Crystal	Symmetry	Theory	⟨d⟩ from the Y site to its 6 NNs [Å]
M'-YTaO4	P2/c	r2SCAN	2.320